Calculated properties

With DFT-HSE06, we obtain for orthorhombic Cd3Te2Se [Cmc2_1, No. 36] (remark: doubtful: it includes the strain energy of another functional's geometry) a mixing energy relative to CdSe and CdTe in the P63mc structure of 6.247 meV per atom.